Rh(C<sub>2</sub>H<sub>4</sub>)<sub>2</sub>* → Rh(C<sub>2</sub>H<sub>4</sub>)* + C<sub>2</sub>H<sub>4</sub>* on AlCl-precovered (5.9 nm⁻²) Al/Rh-terminated RhAl(110) (A = 1.01 nm²) was studied in rev-vdW-DF2 (remark: the barrier may be too high, as the path starts above the reactants' lowest state; the layer rearranges into a higher form than its reference, and a lower one may exist; the barrier may be too low, as DFT didn't follow the whole path), where its transition-state Rh–C bond length for the bond being broken equals 2.87 Å, its rigid-slab imaginary frequency at the first-order saddle point, given as a positive number equals 21 cm⁻¹, its net Bader charge of the adsorbate at the transition state equals -1.00 e and its change in forward activation energy on including zero-point energy equals -0.05 eV.
the reaction Rh(C2H4)2(Cp)* + O* → Rh(C2H4)2* + cyclo[CH(O)CHCHCHCH]* on Rh(100) was studied in rev-vdW-DF2 (remark: the saddle is only one stage's, and another may be higher; DFT didn't follow the whole path), where its transition-state Rh–C bond length for the bond being broken equals 2.16 Å, its C-O bond length in the transition state (forming bond) equals 1.94 Å, its rigid-slab imaginary frequency at the first-order saddle point, given as a positive number equals 448 cm⁻¹, its net Bader charge of the adsorbate at the transition state equals -0.95 e and its change in forward activation energy on including zero-point energy equals -0.06 eV.
Within rev-vdW-DF2, the reaction Rh(CH2CHCH2)(CO)* → Rh(CH2CHCH2)* + CO* on Si-terminated MnP-type RhSi(011) (axes b < a < c) precovered with 15.2 Si per nm² (1.58 nm² cell) (remark: the surface itself rearranges) is found to have a transition-state Rh–C bond length for the bond being broken of 2.56 Å, a rigid-slab imaginary frequency at the first-order saddle point, given as a positive number of 111 cm⁻¹, a net Bader charge of the adsorbate at the transition state of -1.87 e and a change in forward activation energy on including zero-point energy of -0.03 eV.